Simulation summary

- cubic perovskite SrSnO3, at 8 GPa: r²SCAN+SOC (remark: doubtful) reciprocal of the direction-averaged inverse hole effective mass 0.988 m_e
- AlBN2 (R3m), (0001) biaxial strain, ε = +2%: DFT (r2SCAN) (remark: doubtful) reciprocal of the direction-averaged inverse hole effective mass 0.622 m_e
- In4GaAl3N8 (Cm), (001) biaxial strain, ε = -0.5%: DFT (PBE) reciprocal of the direction-averaged inverse hole effective mass 0.392 m_e, elastic strain energy 0.616 meV atom⁻¹, average in-plane normal stress (+ tensile, − compressive) -1.368 GPa
- YScGaN3 (P3m1), +1% [11-20] uniaxial strain: revPBE reciprocal of the direction-averaged inverse hole effective mass 0.645 m_e
- Cs2Ge2Cl3Br3 (Cm), (001) biaxial strain, ε = +1.2%: DFT (LDA) reciprocal of the direction-averaged inverse hole effective mass 0.047 m_e, elastic strain energy 1.394 meV atom⁻¹, average in-plane normal stress (+ tensile, − compressive) 0.691 GPa
- YGaSc2Al2N6 (C2), at 4 GPa: DFT (PBE) reciprocal of the direction-averaged inverse hole effective mass 0.484 m_e
- Mg2Cd2SeTe3 (Fmm2): GLLB-SC reciprocal of the direction-averaged inverse hole effective mass 0.377 m_e
- Rb2WO4 (Fd-3m): DFT (PBE) reciprocal of the direction-averaged inverse hole effective mass 3.356 m_e
- ordered Si0.5Ge0.5O2 (P2_1/c), (001) biaxial strain, ε = +1.5%: DFT (r2SCAN) reciprocal of the direction-averaged inverse hole effective mass 1.329 m_e, elastic strain energy 5.603 meV atom⁻¹, average in-plane normal stress (+ tensile, − compressive) 7.266 GPa
- Ga8Te3Se3S2 (P3m1): vdW-DF-cx (remark: doubtful: the gap is so narrow that the bands may be inverted) reciprocal of the direction-averaged inverse hole effective mass 0.191 m_e
- 2H-PbI2, -3.6% (0001) biaxial strain, out-of-plane dimension fixed: PBE+D3(BJ) reciprocal of the direction-averaged inverse hole effective mass 0.450 m_e, elastic strain energy 13.21 meV atom⁻¹, average in-plane normal stress (+ tensile, − compressive) -1.517 GPa
- Rb2CuAsCl6 (P-3m1): DFT (PBE) (remark: doubtful) reciprocal of the direction-averaged inverse hole effective mass 4.591 m_e